Simulation summary

Cu2B2S3Se in P1 | HSE03 | calculated energy gap 2.34 eV
Al2BN2As in P3m1, No. 156, at the lattice parameters of Al2BN2P | r²SCAN-L | calculated energy gap 0.00 eV